First-principles data

compound, symmetry, theory, energy of formation ΔEf from a machine-learned interatomic potential [eV atom⁻¹], MLIP-predicted E(compound) − E(mixture of competing compositions) [meV/atom], MLIP pressure at the DFT cell [GPa]
Ta₄Zr₃Y₄C₈, "C2/m, No. 12", the learned potential PET-OMATPES (at r²SCAN's structures), -0.664, 78, 0.4